{"compound": "CoPt2Pd", "space_group": "P4/mmm", "system": "spins parallel", "method": "OFR2", "net magnetic moment [μB/atom]": 0.72}